First-principles data

Formula	Symmetry	Case	Theory	Remark	Result
Al6RuSi2	P-62m, No. 189	-	HSE06 hybrid DFT	-	density of states within about 0.2 eV of the Fermi level 0.233 states/eV per atom
Mn3CrTe8	R-3m, No. 166	two-dimensional structure, 2-layer stack	DFT-LDA	-	density of states within about 0.2 eV of the Fermi level 0.422 states/eV per atom; spin polarisation near the Fermi level 31.87 %; largest spin moment on one atom 3.105 μB
PtRu(11-20) surface	R-3m, No. 166	film thickness 8.1 Å	r2SCAN+rVV10	-	density of states within about 0.2 eV of the Fermi level 1.532 states/eV per atom
Sc4TiSb5	-	(001) film, about 14 Å thick ({100} on the underlying cubic axes), with Y for the outermost Sc	HSE06 hybrid DFT	-	density of states within about 0.2 eV of the Fermi level 0.226 states/eV per atom
Cr2ScTe4(001) surface	C2/m, No. 12	film thickness 12.2 Å	r2SCAN meta-GGA	-	density of states within about 0.2 eV of the Fermi level 0.416 states/eV per atom; spin polarisation near the Fermi level 81.12 %; largest spin moment on one atom 3.457 μB
ZnFe(101) surface	P4/mmm, No. 123	film thickness 10.5 Å	r2SCAN meta-GGA	-	density of states within about 0.2 eV of the Fermi level 0.538 states/eV per atom; spin polarisation near the Fermi level -47.74 %; largest spin moment on one atom 2.786 μB
In3CuIr2Mg3(10-10) surface	P-62m, No. 189	film thickness 19.8 Å	r2SCAN meta-GGA	doubtful	density of states within about 0.2 eV of the Fermi level 0.385 states/eV per atom
Nb2CoSi2	C2/m	(010) surface, 7.3 Å film	HSE12s	-	density of states within about 0.2 eV of the Fermi level 0.466 states/eV per atom